First-principles data

1. amorphous InGaZnO₄ cooled from the melt at 3 K/ps, Zn atom (bonded to 4 O; 3.47 Å from the defect) at interstitial H (charge -1; as H on metal; nearest metals Zn at 1.7 Å, In at 1.8 Å, In at 2.8 Å, Ga at 3.3 Å and Zn at 3.5 Å): r2SCAN meta-GGA (remark: not checked against measurements; a learned potential made the glass; usually not the lowest form at this charge; without the cell's charged background, about 0.2 eV higher per unit of positive charge; with the core hole its sign may differ) initial-state Zn 1s core-level shift (CLS) from the mean Zn binding energy in the defect-free film -0.27 eV, Zn 1s BE shift (initial state only, same atom, defective minus pristine) -0.25 eV